{"formula": "As4In5Sb", "sg": "No. 82", "xc": "WC", "ΔH_f [eV atom⁻¹]": -0.2}
{"formula": "CsYS2O8", "sg": "P-3m1", "xc": "RS-DDH", "computed electronic band gap [eV]": 9.5}